Simulation summary

| crystal | symmetry | system | method | remark | result |
|---|---|---|---|---|---|
| Ti2TaW3 | P3m1 | - | DFT-LDA | - | N(E) within ~0.2 eV of E_F 1.092 states/eV per atom |
| Ta2W3 | Fmmm | - | DFT (PBEsol) | - | N(E) within ~0.2 eV of E_F 0.562 states/eV per atom |
| HfZr2N3 | P-3m1 | (10-10) surface, 8.3 Å film | WC | - | N(E) within ~0.2 eV of E_F 0.484 states/eV per atom |
| TaMoO4 | Pm | sheet, 2 layers | rSCAN | - | N(E) within ~0.2 eV of E_F 0.294 states/eV per atom |
| IrPtGeSi | Pmn21 | (100) surface, 5.4 Å film | vdW-DF2 | - | N(E) within ~0.2 eV of E_F 0.432 states/eV per atom |
| Sc2Ni2Sn | P4/mbm | (100) surface, 7.1 Å film | DFT (PBE) | - | N(E) within ~0.2 eV of E_F 0.730 states/eV per atom |
| ZrIr3 | - | (111) film, about 9 Å thick | SCAN | - | N(E) within ~0.2 eV of E_F 1.026 states/eV per atom |
| fcc Al | - | (111) surface, 18.7 Å film | DFT (PBE) | - | N(E) within ~0.2 eV of E_F 0.410 states/eV per atom |
| SrAlSi | P-6m2 | - | r2SCAN+D4 | - | N(E) within ~0.2 eV of E_F 0.387 states/eV per atom; average electron speed at the Fermi level 6.010 10⁵ m/s |
| FeB-type TiSi | - | (100) surface, 6.5 Å film | PW91 | doubtful | N(E) within ~0.2 eV of E_F 0.571 states/eV per atom |
| Li2GaPTe | P4/mmm | (110) surface, 7.7 Å film | DFT (PBE) | - | N(E) within ~0.2 eV of E_F 0.410 states/eV per atom |
| PdNi5 | - | (100) film, about 8 Å thick ({110} on the underlying cubic axes), with Mn for the outermost Ni | r2SCAN meta-GGA | - | N(E) within ~0.2 eV of E_F 0.688 states/eV per atom; spin polarisation near the Fermi level -50.14 %; maximum local spin moment 3.908 μB |
| TiNbGa2 | Pmmm | - | rev-vdW-DF2 | - | N(E) within ~0.2 eV of E_F 0.514 states/eV per atom; average electron speed at the Fermi level 4.632 10⁵ m/s |
| AgCu | P3m1 | (11-20) surface, 8.2 Å film | DFT (PBEsol) | - | N(E) within ~0.2 eV of E_F 0.285 states/eV per atom |
| TaMoN2 | P-3m1 | (10-10) surface, 9.9 Å film | WC | - | N(E) within ~0.2 eV of E_F 0.389 states/eV per atom |
| Ti2Zn | - | (001) film, about 11 Å thick, with Zr for the outermost Ti | DFT (PBEsol) | - | N(E) within ~0.2 eV of E_F 0.944 states/eV per atom |
| MoP | P-6m2 | - | DFT (PBEsol) | - | N(E) within ~0.2 eV of E_F 0.388 states/eV per atom; average electron speed at the Fermi level 6.253 10⁵ m/s |
| 6R-TaS2 | R3m | sheet, 4 layers | PBE+D3(BJ) | - | N(E) within ~0.2 eV of E_F 0.568 states/eV per atom |
| Mn3Ge | P63/mmc | (0001) surface, 6.3 Å film | DFT (PBE) | - | N(E) within ~0.2 eV of E_F 1.119 states/eV per atom; spin polarisation near the Fermi level 3.57 %; maximum local spin moment 2.337 μB |
| IrPd2NiGe2 | P-4m2 | (001) surface, 6.4 Å film | DFT-LDA | - | N(E) within ~0.2 eV of E_F 0.705 states/eV per atom |
| WMoN2 | P3m1 | - | DFT (PBEsol) | - | N(E) within ~0.2 eV of E_F 0.646 states/eV per atom; average electron speed at the Fermi level 3.730 10⁵ m/s; Hill-averaged shear modulus G_H 77.31 GPa; Young's modulus (Voigt–Reuss–Hill average) 213.8 GPa; C11 377.2 GPa; C12 211.1 GPa |
| Ti3MoN2 | Imm2 | (010) surface, 6.2 Å film | r2SCAN meta-GGA | - | N(E) within ~0.2 eV of E_F 0.823 states/eV per atom |
| Ga3N2As | I-4m2 | - | PBE+D3(BJ) | - | N(E) within ~0.2 eV of E_F 0.096 states/eV per atom |
| ThS | Fm-3m | - | DFT-LDA | - | N(E) within ~0.2 eV of E_F 0.648 states/eV per atom |